Relaxed structures from a DFT study of Ga on Al's site at the Al core of the 90° Shockley partial in AlSb (F-43m)

They can include metastable forms and reference structures, such as a clean host or a free molecule. Learned potentials proposed many of the starting structures, and made any amorphous part.

The defect in the dipole's cell (Al287GaSb288, charge +3, net moment 1 μB), relaxed in r2SCAN:
576
Lattice="21.3824 -21.4636 0.0156 23.9224 21.4636 -0.0279 0 0 17.4789" pbc="T T T"
Sb 22.248 -18.338 0.024
Al 24.739 -17.425 0.031
Sb 17.07 -14.751 0.017
Sb 24.629 -14.752 0.018
Al 19.597 -13.856 0.019
Al 27.109 -13.805 0.012
Sb 11.955 -11.186 0.027
Sb 19.562 -11.174 0.01
Sb 27.086 -11.144 0.004
Al 22.087 -10.282 0.007
Sb 22.126 -7.602 0
Al 9.385 -6.671 0.023
Al 24.648 -6.698 -0.002
Al 32.132 -6.744 0.018
Sb 32.195 -4.069 0.017
Sb 9.307 -3.977 0.029
Al 4.18 -3.122 0.025
Al 1.242 0.457 0.039
Al 15.671 0.709 0.002
Sb 8.293 3.137 0.007
Sb 38.589 3.084 0.017
Al 25.567 4.047 -0.01
Al 41.113 4.034 -0.002
Sb 33.323 6.647 0.037
Sb 18.185 6.737 -0.006
Sb 25.686 6.72 -0.004
Al 20.7 7.616 -0.009
Al 28.226 7.606 0.005
Al 35.869 7.566 0.006
Sb 13.215 10.269 -0.014
Sb 20.722 10.281 0.001
Sb 28.269 10.288 0.003
Al 15.721 11.133 0.024
Al 23.23 11.187 -0.006
Al 30.803 11.177 0.019
Sb 23.191 13.862 -0.006
Sb 30.783 13.869 0.004
Al 18.19 14.677 -0.011
Al 25.703 14.759 -0.006
Sb 25.591 17.436 -0.013
Al 20.554 18.314 -0.015
Sb 3.803 -0.454 0.119
Al 8.768 0.477 0.115
Al 33.301 3.944 0.089
Sb 15.696 13.787 0.072
Al 34.718 -3.275 0.213
Sb 35.253 -0.666 0.737
Sb 37.898 -0.666 1.935
Ga 12.055 0.735 1.905
Al 13.252 -6.653 2.134
Sb 13.309 -3.94 2.055
Al 15.934 -3.148 2.138
Sb 31.338 -0.498 2.122
Al 26.472 0.472 2.098
Sb 11.854 3.326 2.127
Al 9.45 7.669 2.131
Sb 18.491 -18.325 2.202
Al 21.001 -17.42 2.209
Sb 20.871 -14.748 2.201
Sb 28.355 -14.708 2.182
Al 15.752 -13.901 2.202
Al 23.38 -13.852 2.2
Sb 15.749 -11.197 2.194
Sb 23.341 -11.178 2.19
Sb 30.821 -11.151 2.17
Al 10.689 -10.257 2.216
Al 18.289 -10.296 2.197
Al 25.846 -10.269 2.191
Al 33.343 -10.342 2.18
Sb 33.337 -7.7 2.184
Sb 18.335 -7.604 2.197
Sb 25.879 -7.598 2.182
Sb 10.699 -7.541 2.207
Al 20.878 -6.715 2.187
Al 28.389 -6.711 2.178
Sb 5.504 -3.994 2.216
Sb 21.014 -4.031 2.186
Sb 28.49 -4.036 2.172
Al 38.264 -3.307 2.191
Al 31.003 -3.172 2.196
Al 23.559 -3.115 2.174
Al 8.026 -3.047 2.247
Sb 16.404 -0.48 2.212
Sb 23.909 -0.448 2.153
Al 18.976 0.46 2.16
Al 42.809 0.475 2.164
Sb 4.604 3.12 2.198
Sb 19.269 3.122 2.169
Sb 26.83 3.133 2.163
Al 37.183 3.888 2.198
Al 21.8 4.035 2.169
Al 29.413 4.001 2.176
Al 7.048 4.101 2.166
Al 14.376 4.136 2.199
Sb 37.131 6.607 2.183
Sb 21.918 6.705 2.177
Sb 29.5 6.689 2.183
Sb 14.433 6.778 2.175
Al 16.954 7.608 2.186
Al 24.439 7.619 2.18
Al 32.057 7.556 2.231
Sb 16.968 10.261 2.203
Sb 24.482 10.296 2.182
Sb 32.086 10.264 2.203
Al 19.469 11.16 2.186
Al 27.006 11.195 2.185
Sb 19.432 13.827 2.188
Sb 26.984 13.877 2.182
Al 21.925 14.741 2.18
Al 29.509 14.783 2.19
Sb 21.809 17.414 2.17
Al 24.298 18.329 2.171
Sb 23.955 21.002 2.19
Al 35.833 -6.853 2.298
Al 5.124 0.472 2.268
Sb 34.533 3.036 2.324
Sb 35.797 -4.204 2.426
Sb 7.751 -0.363 2.43
Al 33.788 0.457 2.656
Sb 12.752 -0.47 4.143
Al 38.912 0.454 4.238
Sb 14.508 -7.545 4.349
Al 12.109 -3.1 4.293
Sb 27.585 -0.451 4.321
Sb 41.501 -0.462 4.283
Al 22.679 0.463 4.35
Al 30.093 0.465 4.251
Sb 15.558 3.146 4.344
Al 25.571 4.038 4.347
Al 41.108 4.025 4.35
Sb 10.698 6.845 4.319
Al 20.555 18.334 4.348
Sb 22.259 -18.336 4.393
Al 24.751 -17.426 4.4
Sb 17.067 -14.761 4.381
Sb 24.625 -14.758 4.386
Al 19.595 -13.866 4.383
Al 27.116 -13.85 4.383
Sb 11.957 -11.198 4.393
Sb 19.565 -11.186 4.376
Sb 27.072 -11.187 4.373
Al 14.486 -10.258 4.371
Al 22.089 -10.291 4.374
Al 29.57 -10.307 4.361
Sb 29.571 -7.658 4.363
Sb 22.13 -7.612 4.366
Al 32.093 -6.885 4.369
Al 17.068 -6.682 4.373
Al 24.649 -6.703 4.365
Al 9.441 -6.583 4.399
Sb 32.09 -4.252 4.357
Sb 39.49 -4.101 4.404
Sb 17.166 -3.982 4.374
Sb 24.776 -4.027 4.355
Sb 9.452 -3.846 4.407
Al 4.158 -3.13 4.391
Al 19.758 -3.123 4.36
Al 27.298 -3.121 4.354
Sb 3.827 -0.454 4.407
Sb 20.095 -0.453 4.392
Al 1.281 0.465 4.374
Al 15.24 0.499 4.397
Sb 23.023 3.126 4.351
Sb 30.661 3.096 4.388
Sb 38.564 3.111 4.364
Sb 8.205 3.267 4.392
Al 18.073 4.037 4.358
Al 10.656 4.212 4.372
Sb 33.318 6.636 4.443
Sb 18.167 6.699 4.369
Sb 25.694 6.717 4.358
Al 20.68 7.596 4.361
Al 28.235 7.612 4.362
Al 35.87 7.552 4.377
Al 13.207 7.663 4.361
Sb 13.208 10.304 4.366
Sb 20.714 10.263 4.365
Sb 28.285 10.302 4.365
Al 15.729 11.119 4.397
Al 23.22 11.177 4.367
Al 30.823 11.209 4.379
Sb 15.715 13.763 4.442
Sb 23.184 13.852 4.364
Sb 30.83 13.916 4.37
Al 18.19 14.695 4.383
Al 25.694 14.751 4.364
Sb 25.575 17.426 4.357
Al 33.289 3.93 4.51
Al 34.512 -3.301 4.603
Al 8.798 0.686 4.732
Sb 34.008 -0.68 5.141
Al 11.13 0.712 5.874
Sb 31.35 -0.668 6.303
Sb 18.347 -7.595 6.543
Al 20.887 -6.71 6.546
Al 28.371 -6.749 6.55
Sb 28.442 -4.087 6.546
Sb 21.019 -4.031 6.533
Al 30.957 -3.298 6.531
Al 23.563 -3.117 6.538
Sb 23.902 -0.45 6.529
Sb 37.908 -0.511 6.475
Al 26.438 0.487 6.52
Al 42.788 0.461 6.472
Sb 19.264 3.112 6.542
Sb 26.807 3.145 6.541
Sb 11.897 3.209 6.47
Al 21.796 4.026 6.537
Al 29.375 4.033 6.545
Al 14.376 4.097 6.516
Sb 14.431 6.746 6.53
Sb 21.915 6.699 6.545
Al 24.438 7.606 6.544
Al 9.457 7.668 6.524
Sb 24.478 10.283 6.549
Sb 26.97 13.857 6.548
Al 21.929 14.75 6.547
Sb 21.813 17.427 6.536
Al 24.304 18.339 6.541
Sb 23.973 21.016 6.522
Sb 18.466 -18.337 6.566
Al 20.984 -17.435 6.575
Sb 20.859 -14.761 6.571
Sb 28.352 -14.698 6.588
Al 15.797 -13.854 6.567
Al 23.37 -13.865 6.572
Sb 15.77 -11.164 6.552
Sb 23.33 -11.19 6.562
Sb 30.822 -11.147 6.551
Al 10.692 -10.26 6.578
Al 18.306 -10.28 6.556
Al 25.835 -10.287 6.556
Al 33.338 -10.316 6.57
Sb 33.334 -7.67 6.579
Sb 25.861 -7.619 6.552
Sb 10.703 -7.544 6.578
Al 35.842 -6.843 6.636
Al 13.253 -6.642 6.553
Sb 5.468 -4.032 6.569
Sb 13.311 -3.926 6.551
Al 38.227 -3.191 6.566
Al 7.979 -3.083 6.582
Al 15.917 -3.079 6.583
Al 4.919 0.466 6.649
Al 18.838 0.46 6.584
Sb 4.589 3.132 6.584
Al 37.28 4.011 6.584
Al 7.041 4.111 6.602
Sb 29.486 6.712 6.556
Sb 37.191 6.695 6.56
Al 16.944 7.601 6.555
Al 32.039 7.588 6.599
Sb 16.968 10.255 6.58
Sb 32.08 10.286 6.571
Al 19.473 11.145 6.552
Al 27.002 11.177 6.551
Sb 19.446 13.806 6.553
Al 29.493 14.752 6.551
Sb 35.81 -4.193 6.715
Sb 7.428 -0.451 6.721
Sb 16.216 -0.396 6.703
Sb 34.739 3.085 6.7
Al 35.476 0.501 7.022
Sb 11.233 -0.434 8.365
Al 11.82 -3.071 8.65
Sb 27.755 -0.448 8.639
Al 39.162 0.445 8.607
Al 30.353 0.461 8.602
Sb 19.563 -11.176 8.746
Sb 27.085 -11.143 8.746
Al 14.495 -10.283 8.742
Al 22.087 -10.284 8.746
Al 29.59 -10.258 8.733
Sb 14.538 -7.586 8.717
Sb 22.127 -7.603 8.736
Sb 29.618 -7.596 8.738
Al 17.092 -6.713 8.732
Al 24.649 -6.699 8.736
Sb 39.483 -4.126 8.724
Sb 17.223 -4.029 8.718
Sb 24.78 -4.019 8.726
Al 19.791 -3.137 8.723
Al 27.307 -3.107 8.724
Sb 20.152 -0.473 8.699
Sb 41.672 -0.467 8.696
Al 22.687 0.467 8.701
Sb 23.024 3.128 8.722
Sb 30.691 3.116 8.704
Sb 15.589 3.279 8.726
Al 25.566 4.046 8.727
Al 41.113 4.033 8.738
Al 10.728 4.148 8.66
Al 18.115 4.082 8.725
Sb 18.189 6.735 8.737
Sb 25.685 6.719 8.734
Sb 10.706 6.79 8.693
Al 13.211 7.634 8.717
Al 20.699 7.618 8.731
Al 28.225 7.604 8.744
Al 35.869 7.566 8.745
Sb 13.213 10.276 8.724
Sb 20.724 10.283 8.741
Sb 28.266 10.286 8.742
Al 23.231 11.189 8.734
Sb 23.191 13.863 8.733
Sb 30.777 13.864 8.744
Al 18.19 14.679 8.729
Al 25.702 14.759 8.734
Sb 25.588 17.435 8.728
Al 20.556 18.316 8.725
Sb 22.243 -18.339 8.766
Al 24.732 -17.424 8.777
Sb 17.07 -14.752 8.757
Sb 24.626 -14.751 8.76
Al 19.597 -13.858 8.757
Al 27.107 -13.804 8.758
Sb 11.956 -11.187 8.767
Al 9.378 -6.68 8.764
Al 32.133 -6.744 8.756
Sb 32.196 -4.069 8.756
Sb 9.289 -3.987 8.772
Al 4.177 -3.123 8.768
Al 1.238 0.457 8.78
Sb 8.296 3.148 8.752
Sb 38.589 3.084 8.756
Al 33.301 3.944 8.828
Sb 33.323 6.647 8.776
Al 15.721 11.135 8.764
Al 30.801 11.173 8.758
Sb 15.696 13.79 8.811
Sb 3.797 -0.455 8.861
Al 8.692 0.484 8.871
Al 15.105 0.684 8.943
Al 34.719 -3.275 8.953
Sb 35.253 -0.666 9.476
Al 12.656 0.707 10.307
Sb 37.899 -0.665 10.674
Sb 13.318 -3.921 10.781
Al 26.481 0.473 10.827
Sb 11.921 3.222 10.834
Sb 18.489 -18.325 10.943
Sb 20.87 -14.748 10.941
Sb 28.356 -14.711 10.924
Al 15.752 -13.901 10.942
Al 23.378 -13.851 10.942
Sb 15.749 -11.197 10.934
Sb 23.34 -11.177 10.93
Sb 30.821 -11.153 10.909
Al 18.29 -10.299 10.932
Al 25.845 -10.268 10.932
Al 33.341 -10.339 10.919
Sb 33.337 -7.697 10.924
Sb 18.338 -7.609 10.925
Sb 25.878 -7.597 10.922
Sb 10.705 -7.535 10.946
Al 20.879 -6.717 10.921
Al 28.388 -6.708 10.919
Al 13.256 -6.635 10.869
Sb 21.017 -4.034 10.914
Sb 28.489 -4.033 10.912
Al 38.264 -3.306 10.93
Al 31.003 -3.172 10.935
Al 15.947 -3.111 10.876
Al 23.561 -3.115 10.908
Sb 16.481 -0.465 10.918
Sb 31.337 -0.498 10.86
Sb 23.922 -0.449 10.869
Al 19.007 0.467 10.888
Al 42.81 0.475 10.905
Sb 4.601 3.118 10.94
Sb 19.288 3.128 10.906
Sb 26.832 3.135 10.9
Al 37.183 3.888 10.937
Al 21.81 4.039 10.908
Al 29.415 4.003 10.915
Al 7.048 4.096 10.908
Al 14.374 4.188 10.897
Sb 37.131 6.607 10.923
Sb 21.924 6.709 10.915
Sb 29.501 6.69 10.921
Sb 14.448 6.818 10.92
Al 16.967 7.625 10.923
Al 24.442 7.621 10.919
Al 9.455 7.666 10.868
Sb 16.976 10.275 10.943
Sb 24.484 10.297 10.921
Sb 32.088 10.266 10.943
Al 19.476 11.169 10.925
Al 27.007 11.195 10.925
Sb 19.436 13.834 10.928
Sb 26.984 13.877 10.922
Al 21.928 14.745 10.92
Al 29.508 14.782 10.931
Sb 21.81 17.417 10.911
Al 24.299 18.331 10.913
Sb 23.957 21.003 10.934
Al 20.999 -17.42 10.952
Al 10.691 -10.252 10.955
Al 35.833 -6.851 11.038
Sb 5.501 -3.997 10.957
Al 8.024 -3.05 10.994
Al 5.112 0.469 11.017
Al 32.059 7.558 10.97
Sb 34.532 3.036 11.063
Sb 35.797 -4.202 11.166
Sb 7.728 -0.373 11.19
Al 33.787 0.457 11.395
Sb 12.801 -0.427 12.772
Al 12.145 -3.042 13.019
Sb 41.501 -0.462 13.024
Al 30.092 0.465 12.99
Al 38.912 0.455 12.978
Sb 15.567 3.141 13.039
Al 10.696 4.176 13.036
Sb 10.708 6.817 13.04
Sb 22.258 -18.336 13.135
Al 24.751 -17.427 13.141
Sb 17.066 -14.761 13.121
Sb 24.625 -14.758 13.127
Al 19.594 -13.865 13.123
Al 27.116 -13.851 13.122
Sb 11.957 -11.196 13.132
Sb 19.564 -11.185 13.115
Sb 27.071 -11.188 13.113
Al 14.485 -10.253 13.11
Al 22.088 -10.289 13.114
Al 29.57 -10.307 13.098
Sb 29.57 -7.658 13.103
Sb 22.129 -7.61 13.104
Sb 14.509 -7.538 13.085
Al 32.092 -6.885 13.11
Al 17.075 -6.697 13.103
Al 24.648 -6.7 13.104
Al 9.451 -6.568 13.136
Sb 32.088 -4.251 13.098
Sb 39.49 -4.1 13.144
Sb 17.183 -4.004 13.091
Sb 24.775 -4.024 13.093
Sb 9.48 -3.828 13.142
Al 4.16 -3.13 13.133
Al 19.773 -3.13 13.094
Al 27.297 -3.119 13.093
Sb 20.173 -0.466 13.09
Sb 27.582 -0.448 13.06
Al 1.283 0.465 13.121
Al 15.286 0.478 13.077
Al 22.731 0.464 13.078
Sb 23.035 3.131 13.09
Sb 30.66 3.096 13.127
Sb 38.563 3.111 13.104
Sb 8.231 3.257 13.121
Al 18.074 4.038 13.084
Al 25.58 4.043 13.087
Al 41.106 4.025 13.09
Sb 18.174 6.701 13.104
Sb 25.7 6.722 13.097
Al 20.685 7.599 13.099
Al 28.24 7.617 13.102
Al 35.87 7.553 13.116
Al 13.205 7.675 13.096
Sb 13.206 10.314 13.108
Sb 20.717 10.266 13.104
Sb 28.29 10.306 13.105
Al 15.73 11.122 13.135
Al 23.223 11.179 13.106
Al 30.827 11.216 13.118
Sb 23.186 13.853 13.104
Sb 30.838 13.924 13.109
Al 18.191 14.697 13.123
Al 25.695 14.752 13.104
Sb 25.576 17.427 13.098
Al 20.555 18.335 13.088
Sb 3.828 -0.455 13.162
Al 33.288 3.931 13.249
Sb 33.318 6.637 13.183
Sb 15.716 13.766 13.182
Al 34.51 -3.301 13.343
Al 8.816 0.674 13.474
Sb 34.005 -0.68 13.881
Al 11.195 0.747 14.533
Sb 31.346 -0.667 15.043
Sb 37.906 -0.511 15.214
Al 42.786 0.461 15.213
Sb 11.897 3.237 15.191
Al 14.376 4.101 15.187
Al 9.462 7.658 15.24
Sb 18.465 -18.336 15.306
Al 20.984 -17.433 15.316
Sb 20.859 -14.759 15.312
Sb 28.357 -14.704 15.323
Al 15.796 -13.852 15.307
Al 23.37 -13.863 15.311
Sb 15.769 -11.163 15.29
Sb 23.329 -11.189 15.302
Sb 30.825 -11.155 15.283
Al 10.694 -10.255 15.317
Al 18.307 -10.282 15.297
Al 25.834 -10.285 15.295
Al 33.337 -10.315 15.312
Sb 33.333 -7.669 15.321
Sb 18.348 -7.598 15.283
Sb 25.859 -7.617 15.291
Sb 10.708 -7.537 15.315
Al 20.888 -6.712 15.287
Al 28.37 -6.749 15.29
Al 13.256 -6.631 15.29
Sb 28.44 -4.086 15.287
Sb 5.479 -4.029 15.308
Sb 21.024 -4.032 15.274
Sb 13.313 -3.909 15.288
Al 30.956 -3.297 15.271
Al 38.226 -3.191 15.305
Al 7.994 -3.084 15.313
Al 15.941 -3.148 15.309
Al 23.568 -3.116 15.28
Sb 16.4 -0.481 15.281
Sb 23.911 -0.45 15.279
Al 18.977 0.459 15.281
Al 26.444 0.488 15.266
Sb 4.601 3.13 15.319
Sb 19.272 3.122 15.273
Sb 26.81 3.147 15.284
Al 21.806 4.032 15.276
Al 29.377 4.034 15.286
Al 37.279 4.011 15.324
Al 7.055 4.104 15.325
Sb 14.436 6.749 15.262
Sb 21.921 6.704 15.283
Sb 29.488 6.714 15.296
Sb 37.19 6.696 15.3
Al 16.948 7.605 15.285
Al 24.444 7.61 15.283
Al 32.041 7.59 15.338
Sb 16.969 10.258 15.318
Sb 24.481 10.286 15.288
Sb 32.082 10.29 15.31
Al 19.475 11.145 15.29
Al 27.005 11.18 15.29
Sb 19.446 13.807 15.292
Sb 26.975 13.86 15.287
Al 21.929 14.75 15.287
Al 29.498 14.756 15.289
Sb 21.813 17.427 15.276
Al 24.304 18.339 15.281
Sb 23.97 21.015 15.265
Al 35.841 -6.843 15.376
Al 4.945 0.464 15.394
Sb 34.739 3.085 15.439
Sb 35.809 -4.193 15.455
Sb 7.461 -0.45 15.471
Al 35.475 0.501 15.761
Sb 11.4 -0.383 17.112
Al 39.16 0.445 17.346
Al 30.351 0.461 17.345
Al 11.839 -3.059 17.409
Sb 41.669 -0.469 17.435
Sb 27.752 -0.447 17.387
Sb 30.691 3.116 17.445
Sb 15.557 3.306 17.442
Al 10.698 4.17 17.365
Sb 10.702 6.806 17.427
Al 13.212 7.626 17.449
Al 14.494 -10.283 17.481
Al 29.593 -10.263 17.467
Sb 14.536 -7.584 17.454
Sb 29.619 -7.6 17.475
Al 17.093 -6.725 17.476
Sb 39.482 -4.127 17.463
Sb 17.234 -4.041 17.467
Sb 24.779 -4.017 17.47
Al 19.802 -3.142 17.466
Al 27.307 -3.107 17.466
Sb 20.164 -0.476 17.462
Al 22.698 0.466 17.455
Sb 23.023 3.129 17.465
Al 18.12 4.086 17.46
